Simulation summary

r2SCAN meta-GGA run on NaLi2F3 in No. 139 finished: heat of formation = -2.98 eV/atom
HSE06 hybrid DFT run on Sc2Zr2Ag in No. 139 finished: heat of formation = -0.07 eV/atom
vdW-DF3-opt2 run on In2NSb in No. 160 (remark: doubtful: it includes the strain energy of another functional's geometry) finished: heat of formation = 0.12 eV/atom
DFT (PBEsol) run on GdYMn2Fe2Si4 in C222 finished: heat of formation = -0.70 eV/atom
SOGGA11 run on CaRuGa2 in No. 123 finished: heat of formation = -0.30 eV/atom
r2SCAN meta-GGA run on LuRu2P2 in No. 139 finished: heat of formation = -1.09 eV/atom
HSE06 hybrid DFT run on ZrGe in No. 216 (remark: doubtful: it includes the strain energy of another functional's geometry) finished: heat of formation = 0.21 eV/atom
rVV10 run on Pt5Zn in C2/m (remark: doubtful: it includes the strain energy of another functional's geometry) finished: heat of formation = -0.16 eV/atom